Computed values

Cs2AgNbS4 (Fddd) was studied in r²SCAN+rVV10, where its mean Cs Bader volume equals 38.6 Å^3, its mean Ag Bader volume equals 22.0 Å^3, its mean Nb Bader volume equals 13.9 Å^3 and its mean S Bader volume equals 34.9 Å^3.